[PBEsol] Hf₃SiO₈ in I4̄2m: volume = 10.5 Å³ per atom
[HSE06] wolframite-type TaScO₄, +2.4% uniaxial strain along [010], other dimensions held: calculated band gap = 5.73 eV
[r²SCAN] Sn₂Cu₄Eu in I4/mcm: volume = 18.1 Å³ per atom
[vdW-DF2] In₂Y₄O in P2₁/m, +1% biaxial strain in the (001) plane: calculated band gap = 0.00 eV
[PBEsol] FeLiCs₂Cl₆ in Fm3̄m (remark: not the ground state): volume = 25.0 Å³ per atom
[LDA (VWN)] MnPd2Zn in Fm-3m: density of states within about 0.2 eV of the Fermi level = 0.585 states/eV per atom, mean Fermi velocity = 4.854 10⁵ m/s, spin polarisation near the Fermi level = -40.05 %, largest spin moment on one atom = 3.716 μB
[PBEsol] NbNaRb₂O₄ in I4̄2m: electron effective mass = 0.61 electron masses
[B1WC] KBrCl₆ in C2/m: calculated band gap = 3.04 eV